Computed values

HSE06 hybrid DFT gives Li replacing Ga paired with P replacing N in wurtzite GaN (q = +1, S = 1/2, approximately C1 symmetry) (remark: this charge is never the stable one) a N↑ − N↓ summed over all Ga atoms of 0.12 electrons, a N↑ − N↓ summed over all Li atoms of 0.02 electrons, a N↑ − N↓ summed over all N atoms of 0.39 electrons and a N↑ − N↓ summed over all P atoms of 0.47 electrons.